[r2SCAN+rVV10] monoclinic K2HfF6 (space group C2/c): mass per unit volume = 4.92 g/cm^3, ΔE vs. competing phases = -23 meV/atom, cohesive energy = 5.30 eV/atom; vs experiment: density 4.76 g/cm³
[r2SCAN] Hf2Zr2Co2In5 (space group Pbam): mass per unit volume = 9.35 g/cm^3, ΔE vs. competing phases = 81 meV/atom, cohesive energy = 4.44 eV/atom, total DOS at the Fermi energy = 0.51 per eV per atom
[r2SCAN] Lu2Hf2O7 pyrochlore: mass per unit volume = 9.77 g/cm^3, ΔE vs. competing phases = 87 meV/atom, cohesive energy = 7.51 eV/atom; vs experiment: Lu2Hf2O7 (defect-fluorite, Fm-3m): density 9.95 g/cm³
[r2SCAN] CaPt4In6 (space group I-42m): mass per unit volume = 10.26 g/cm^3, ΔE vs. competing phases = 25 meV/atom, cohesive energy = 4.24 eV/atom, total DOS at the Fermi energy = 0.45 per eV per atom
[r2SCAN+rVV10] orthorhombic Tl5Nb2S4Cl9 (space group Immm): mass per unit volume = 5.37 g/cm^3, ΔE vs. competing phases = -8 meV/atom, cohesive energy = 3.73 eV/atom
[r2SCAN] cubic Al31Si (space group Pm-3m), ISPIN = 1: mass per unit volume = 2.83 g/cm^3, cohesive energy = 3.61 eV/atom, total DOS at the Fermi energy = 0.34 per eV per atom
[r2SCAN+rVV10] cubic Mg3Hg12WS16 (space group I-43m): mass per unit volume = 6.60 g/cm^3, ΔE vs. competing phases = 169 meV/atom, cohesive energy = 2.65 eV/atom, total DOS at the Fermi energy = 0.19 per eV per atom
[r2SCAN] tetragonal TaPd6In (space group P4/mmm): mass per unit volume = 12.45 g/cm^3, ΔE vs. competing phases = -20 meV/atom, cohesive energy = 4.89 eV/atom, total DOS at the Fermi energy = 0.12 per eV per atom
[r2SCAN] HgZn3Se4 (space group P-43m): mass per unit volume = 6.10 g/cm^3, ΔE vs. competing phases = 17 meV/atom, cohesive energy = 2.56 eV/atom
[r2SCAN+U] triclinic Y24Cu7VO48 (space group P1): mass per unit volume = 5.46 g/cm^3, ΔE vs. competing phases = 71 meV/atom
[r2SCAN] monoclinic La11Y12SbO24(O2)12 (space group Cm): mass per unit volume = 5.70 g/cm^3, ΔE vs. competing phases = 82 meV/atom, cohesive energy = 6.28 eV/atom
[r2SCAN] triclinic Ca16VSi7O32 (space group P1): mass per unit volume = 3.36 g/cm^3, ΔE vs. competing phases = 21 meV/atom, cohesive energy = 6.16 eV/atom
[r2SCAN] VSi (space group Pnma): mass per unit volume = 4.96 g/cm^3, cohesive energy = 5.12 eV/atom, total DOS at the Fermi energy = 0.139 per eV per atom
[r2SCANh] Pb16CrTi15O48 (space group I4/mmm): mass per unit volume = 8.35 g/cm^3, ΔE vs. competing phases = 39 meV/atom
[r2SCAN] Ca48TiGe7O64 (space group Fm-3m): mass per unit volume = 3.50 g/cm^3, ΔE vs. competing phases = 63 meV/atom, cohesive energy = 5.61 eV/atom
[r2SCAN] hexagonal Pr2O3: mass per unit volume = 6.88 g/cm^3, ΔE vs. competing phases = -446 meV/atom; vs experiment: density 7.07 g/cm³ (hexagonal)
[r2SCAN+rVV10] orthorhombic LiSn2Se3 (space group Immm): mass per unit volume = 5.61 g/cm^3, ΔE vs. competing phases = 25 meV/atom, cohesive energy = 3.46 eV/atom, total DOS at the Fermi energy = 0.35 per eV per atom
[r2SCAN] monoclinic Pb4Hf3TiO12 (space group Pm): mass per unit volume = 9.55 g/cm^3, ΔE vs. competing phases = 20 meV/atom, cohesive energy = 6.16 eV/atom
[r2SCAN] monoclinic HfSi2O6 (space group C2/c): mass per unit volume = 4.82 g/cm^3, ΔE vs. competing phases = 50 meV/atom, cohesive energy = 6.90 eV/atom
[r2SCAN+U+rVV10] cubic NiO (space group Fm-3m): mass per unit volume = 6.84 g/cm^3, ΔE vs. competing phases = -96 meV/atom; vs experiment: density 6.67 g/cm³ (cubic, 298 K)
[r2SCAN] cubic PtAsP (space group P213): mass per unit volume = 9.90 g/cm^3, ΔE vs. competing phases = 17 meV/atom, cohesive energy = 4.65 eV/atom
[r2SCAN] tetragonal KPrTiO4 (space group P-421m): mass per unit volume = 4.94 g/cm^3, ΔE vs. competing phases = -31 meV/atom
[r2SCAN] orthorhombic SrCu4Si (space group Cmmm): mass per unit volume = 6.52 g/cm^3, ΔE vs. competing phases = 47 meV/atom, cohesive energy = 3.84 eV/atom, total DOS at the Fermi energy = 0.42 per eV per atom
[r2SCAN+U] triclinic Cu3MgV4O14 (space group P1): mass per unit volume = 3.63 g/cm^3, ΔE vs. competing phases = 3 meV/atom